DFT results

compound & symmetry & system & theory & remark & result \\
\hline
MoCoSi & #216 & - & revPBE & doubtful & density of states within about 0.4 eV of the Fermi level 1.087 states/eV per atom; spin polarisation near the Fermi level 15.20 % \\
CuGaS$_2$ & #156 & under -4.5% of biaxial strain in the (0001) plane & WC & doubtful: the average over energy may be far from the value at the Fermi level itself, and can even change the other way & density of states within about 0.4 eV of the Fermi level 0.123 states/eV per atom \\
Al$_3$N$_2$As & #8 & Ge$_{As}$ center, 1 in 5 & DFT-PBE & - & density of states within about 0.4 eV of the Fermi level 0.085 states/eV per atom \\
In2AlN2As & Pm & - & DFT-PBE & - & density of states within about 0.4 eV of the Fermi level 0.114 states/eV per atom \\
TiNb2TaC4 & P2/m & - & AM05 & - & density of states within about 0.4 eV of the Fermi level 0.338 states/eV per atom \\
AlB2-type HfB$_2$ & #191 & - & AM05 & - & density of states within about 0.4 eV of the Fermi level 0.089 states/eV per atom \\
Zr$_2$SeTe$_3$ & #156 & - & DFT (LDA) & - & density of states within about 0.4 eV of the Fermi level 0.313 states/eV per atom \\
Ti3AlC & Pm-3m & La substituting for Ti, 1 in 24 & DFT-PBEsol & - & density of states within about 0.4 eV of the Fermi level 0.659 states/eV per atom \\
Si$_3$C & #44 & - & r2SCAN+D3(BJ)-ATM & - & density of states within about 0.4 eV of the Fermi level 0.104 states/eV per atom \\
SrEuSiGe$_3$ & #44 & - & DFT (r2SCAN) & - & density of states within about 0.4 eV of the Fermi level 0.987 states/eV per atom; spin polarisation near the Fermi level 72.54 %; largest spin moment on one atom 6.463 μB \\
ZrTi3Si8 & Amm2 & neutral Si vacancy (next to 4 Si, 3 Ti and 1 Zr), 36-atom cell & DFT (r2SCAN) & - & density of states within about 0.4 eV of the Fermi level 0.281 states/eV per atom \\
ZrTiH$_4$ & #12 & Bi$_{Zr}$ center, 1 in 4 & DFT-PBEsol & - & density of states within about 0.4 eV of the Fermi level 0.382 states/eV per atom \\